First-principles data

[r2SCAN+rVV10] clean (110) facet of Ta, bis(ethylcyclopentadienyl)ruthenium adsorbed on a full inhibitor layer of aniline (bound by aniline → C6H6N* + ½ H2; 2.4 per nm²), less one molecule per cell,, 1.23 nm² cell: closest Ru···Ta contact, Ru of the molecule to Ta of the surface = 2.42 Å, z(Ru, precursor) − z(top heavy atom, undisturbed layer) = -0.6 Å, q_Bader of the adsorbed molecule = -2.41 e